According to rev-vdW-DF2, C2H5 adsorbed on Rh(111) has a shortest bond from adsorbate C to surface Rh of 2.10 Å, a longest C-H bond length within the adsorbate of 1.11 Å and a C-C bond length within the adsorbate of 1.51 Å.